[hybrid DFT (HSE06)] K2AmO3 (C2/m): calculated minimum direct energy gap = 2.22 eV
[G0W0 from PBE] sulvanite-type NbCu3S4, on the r2SCAN structure: calculated minimum direct energy gap = 3.23 eV
[GW (G0W0 from r²SCAN)] yttrium copper oxide (YCuO3) (Pbcm): calculated minimum direct energy gap = 2.57 eV, calculated energy gap including spin-orbit interaction = 2.30 eV, calculated direct band gap with SOC = 2.56 eV
[r²SCAN+rVV10] Ba6P3Cl2 (C2/m): calculated minimum direct energy gap = 0.56 eV